Calculated properties

formula, space group, case, functional, remark, result
"Cl + Zn(CH3)2 → HCl + Zn(CH2)(CH3) (abstraction, gas phase)", -, -, ωB97M-V//ωB97X-D3(BJ), this method missed its lab check on activation energies; the saddle lies below the separated products, activation enthalpy at 298 K relative to the separated reactants on the doublet surface -20.8 kJ mol⁻¹
Ni at the Σ9 (114)[1-10] symmetric tilt grain boundary in fcc Cu, -, "substituting for Cu, 0.92 solute atoms per nm²", r²SCAN, a lower structure may exist; the solute's site lies off the boundary plane, minimum Ni–Cu separation 2.42 Å; Bader charge qB of the Ni impurity -0.09 e; dilation normal to the GB plane relative to the clean GB 0.00 Å
"V_Al near the Al0.5Ga0.5N/GaN(0001) interface, with the Al0.5Ga0.5N pseudomorphic", -, "6.0 Å into the Al0.5Ga0.5N from interface 2, the N face, (000-1), of GaN against Al0.5Ga0.5N, at a site bonded to 4 N, Fermi level at the VBM of GaN, against fcc Al", HISS, one site in one model; the defect moves or rebonds away from this site; a hybrid's energy for a metal is a doubtful reference; not checked against measurements, E_f (q = +2) 8.48 eV
reaction N2H4* → 2 NH2* on Ru(10-15) precovered with 2.2 tmm per nm², -, "1.35 nm² cell, tmm: trimethylenemethane", rev-vdW-DF2, not checked against measurements; the layer rearranges into a lower form than its reference; the layer has a lower arrangement that the search missed; the search may have missed a lower arrangement of the layer, reaction energy with each species adsorbed separately -2.48 eV
Mo atom inserted into amorphous CaMgSi2O6, -, "charge q = +4, EF − E_VBM = Eg/2, mean of the per-cell minimum-energy sites", r²SCAN, not checked against measurements; a learned potential made the glass, E_sol vs. bulk Mo 2.73 eV; solution energy relative to a free Mo atom -2.88 eV
bilayer of GaSe-type Ga2SSe (Se-Ga-Ga-S from the bottom) on HfS2 midway between AbC AccA and AbC BaaB stacking, -, "sites labeled bottom to top, uppercase for anions and lowercase for cations, strained to the same lattice parameter", optB86b-vdW, not checked against measurements, electrostatic potential difference (vacuum above minus vacuum below) -209.4 mV
short-circuited VN(111)/wz-GaN(0001)/VN(111) heterostructure with each electrode terminated by its V plane, -, "t = 8 cation layers, B1 VN strain-matched to the film, single-domain state", spin-polarized r2SCAN+rVV10 on geometries relaxed without spin, "the same calculation in r2SCAN+rVV10 missed its lab check; an interface reacted; carriers spilled into the film in r2SCAN+rVV10, so barriers and fields reflect a pinned band edge, not the interface; includes any change in the interface's bonding", electron barrier with polarization pointing away from the electrode minus that with it pointing toward the electrode -2.19 eV
amorphous Ga2O3, -, "O atom (neighbours Ga at 1.81 Å (which has 4 O), Ga at 1.85 Å (5 O), Ga at 1.96 Å (3 O); 2.5 Å from the defect) at an O vacancy (charge 0; the missing O was bonded to 2 Ga; nearest metals Ga at 1.4 Å, Ga at 1.6 Å, Ga at 2.7 Å, Ga at 3.6 Å and Ga at 3.6 Å)", HSE06 on r2SCAN geometries, such values missed their lab check; a learned potential made the glass, ¹⁷O C_Q 6.93 MHz; quadrupolar asymmetry parameter ηQ 0.38
polar orthorhombic (Pca21) ZrO2 with Y on 6.25% of the cation sites and Nb on 6.25% of the cation sites, -, "(001) film at +2% biaxial strain, one quasi-random Zr28Y2Nb2O64 cell, lowest unconstrained path found for polarization reversal in 32 formula units", r2SCAN+rVV10, -, transition-state volume per cation 35.30 Å³; calculated band gap Eg (at the transition state) 3.71 eV
"1H-MoTe2 monolayer, free-standing, with one top-side Te point vacancy and one Sn atom", -, -, HSE06+rVV10 on r2SCAN+rVV10 geometries, not checked against measurements; assumes that the spin changes freely, "penetration barrier from above, relative to the landing site 4.34 eV; through-sheet diffusion barrier from below, starting at the landing site 1.91 eV"
carbon, "Fd-3m, No. 227", "substitutional O on the C site at the interstitial-type Frank partial dislocation, Burgers vector 1/3⟨111⟩, line along ⟨110⟩, fault plane (111), core structure: 5/7 ring, with every atom fourfold, one defect per 10.1 Å of line", r²SCAN, this method missed its lab check in Si, "Eb to the dislocation (Eb > 0 attractive), EF − E_VBM = 0.14 eV 4.18 eV; Eb to the dislocation (Eb > 0 attractive), EF − E_VBM = 3.3 eV 5.22 eV"
bare a-Al2O3, -, "one impact of a neutral 50 eV Ar atom, 0 K slab, normal-incidence trajectory whose line lies 0.79 Å from O 0.6 Å under the top and 0.88 Å from Al 1.2 Å under the top, taken at the projectile's force maximum", RPBE on r2SCAN geometries, "not checked against measurements; one trajectory, not a mean; a learned potential made the glass", potential energy change ΔE_pot from the resting slab and far-off projectile 22.29 eV